Computed values

r²SCAN+rVV10 gives the reaction Mg-O + H2O → Mg-OH + H-O of one molecule with one Mg-O bond in amorphous CaMgSi2O6 (at one 2.1 Å bond picked for a low transition state, with the attacked Mg bonded to 4 O, and the leaving O to 1 Si, 1 Mg and 2 Ca at angles of 92°, 97° and 110° to the bond, with the molecule beside it, before it reacts) (remark: a learned potential made the glass; other bonds change too) a Mg(attacked)–O(leaving) distance of 3.56 angstrom, a distance from the molecule-derived O to the attacked Mg site of 2.04 angstrom, a distance between the attacking molecule's oxygen and the transferring hydrogen of 1.08 angstrom and a distance d(O–H) between the leaving and transferred atoms of 1.43 angstrom. transition-state theory on rev-vdW-DF2//r²SCAN+rVV10 predicts that the etch step (*O)3SiF + H2S(g) → (*O)2SiF(SH) + *OH (H2S breaking the Si-O back bond) on amorphous SiO2 with 4.1 OH per nm² (at the Si that starts bonded to F at 1.58, O at 1.60, O at 1.61 and O at 1.63 Å, whose 1.63 Å bond breaks, 1.45 nm² cell) (remark: r2SCAN+rVV10 missed its lab check on barriers; one patch of a glass that a learned potential made; one site of one small amorphous model; the reference surface relaxed to a lower form; the surface is metastable, as it has a lower form) has a log10 reaction rate (s⁻¹ per free site, from gas, 1 Torr, 25 °C) of -21.6, a log10 reaction rate (s⁻¹ per free site, from gas, 1 Torr, 250 °C) of -11.5, a log10 reaction rate (s⁻¹ per free site, from gas, 1 Torr, 600 °C) of -6.0, a log10 of the forward rate constant (s⁻¹) at 25 °C, starting from the adsorbed reactant of -17.6, a log10 of the forward rate constant (s⁻¹) at 250 °C, starting from the adsorbed reactant of -5.1 and a log10 of the forward rate constant (s⁻¹) at 600 °C, starting from the adsorbed reactant of 1.6. r²SCAN+rVV10 on rescaled rev-vdW-DF2 geometries gives substitutional W at a lattice site 4.6 Å below the stepped Ir(211) surface (remark: the same calculation in rev-vdW-DF2 missed its lab check on pure metals) a substitutional energy of W at the Ir site (μ_W and μ_Ir from the pure solids) of -1.08 eV. RPBE + dilute-defect thermodynamics gives SiY [Cmcm] (0.2 at.% Y-rich) (remark: the same calculation in r2SCAN missed its lab check on diffusion in compounds; a lower path may exist) an apparent activation energy for a-axis diffusion by the Si vacancy mechanism at 300 °C, vacancy formation plus migration of 4.15 eV, an effective activation energy for diffusion along a via the Si antisite-vacancy pair at 300 °C (formation + migration) of 10.60 eV, a Q_eff for a-axis diffusion via divacancies at 300 °C, E_f + E_m of 4.99 eV and an apparent activation energy of a-axis diffusion by the Si interstitial mechanism at 300 °C, including defect formation and migration of 5.80 eV. rev-vdW-DF2 with HSE06 band edges predicts that the point defect Rh_Zr in polar orthorhombic O2Zr (Δμ_i = 0 for all elements, relative to the elemental phases) (remark: not checked against measurements) has a ΔH_f (E_F = E_VBM + E_g/2) of 9.04 eV and an equilibrium charge state for a mid-gap Fermi level of -1 e. r²SCAN+rVV10 predicts that p-toluidine adsorbed on pristine Cu(111) (slab cell with a surface area of 0.88 nm²) has a change in surface dipole moment per simulation cell upon adsorption (positive when its positive end faces outward) of 0.65 e Å, a ΔΦ_ads of -1.33 eV, a ZPE correction to E_ads of 0.03 eV and an adsorption entropy from harmonic vibrational frequencies at 250 °C and 1 bar of -185 J/(mol K). DFT (LDA) predicts that Y-doped tetragonal (P42/nmc) HfO2 with Y on 6.25% of cation sites and compensating vacancies on 1.56% of O sites (coherent with the (001) plane of the polar phase at +2% biaxial strain, in its own most stable orientation, one SQS supercell (Hf30Y2O63)) (remark: the same calculation in r2SCAN+rVV10 missed its lab check; the tetragonal cell is distorted, and is tetragonal only on average) has a mean strain-clamped static permittivity, electronic plus ionic of 28.4, a static permittivity normal to the film at fixed strain, with its fourfold axis in the film's plane of 27.1, a smallest principal component of the clamped static dielectric tensor of 17.7, an intermediate principal static κ at fixed strain of 26.7 and a highest principal component of the static clamped-strain permittivity of 40.8. ωB97M-V//ωB97X-D3(BJ) gives the gas-phase reaction e + WHF5 → WHF4 + F⁺ + 2e (remark: not checked against measurements) a 0 K thermochemical threshold energy of 21.65 eV. ωB97M-V/C-PCM//B3LYP-D4 gives the aqueous cleavage of the Si-Si bond of Si(OH)3-SiH3 (a cluster model of silicon) by water (3 further explicit waters, in pure water, an alternative to the lowest path found, associative path) (remark: this method missed its lab check) an effective activation Gibbs energy at 25 °C (maximum rise above the lowest preceding minimum, reactants included) of 109.9 kJ mol⁻¹. ωB97X-D3(BJ) predicts that the post-reaction complex of the silylation Ir(CH2CHCH2)(CO)3 + SiH4 → Ir(SiH3)(CO)3 + CH3CHCH2 in the gas phase (total electron spin 0) has a molar entropy at 298 K and 1 bar referenced to the isolated reactants of -138.9 J/(mol K) and a net charge of the first reactant fragment from Hirshfeld population analysis of 0.06 e. RPBE predicts that the point defect C_i in Al3Lu [Pm-3m] (remark: not checked against measurements) has a formation energy above that of the most favorable C site, at the Al-rich extreme where the formation energy of a native defect falls to zero of 0.00 eV, a formation energy above that of the most favorable C site, at the Lu-rich extreme where the formation energy of a native defect falls to zero of 0.00 eV and an E_f − E_f,min for C sites at mid-range chemical potentials of 0.00 eV. RPBE//r²SCAN+rVV10 gives H/Ru(0001) with 5.3 H atoms nm⁻² adsorbed on the originally clean surface (A = 0.76 nm² per surface cell) (remark: r2SCAN+rVV10 missed its lab check on level shifts) a Φ of 4.85 eV and a modification-induced work function change, ΔΦ of 0.05 eV.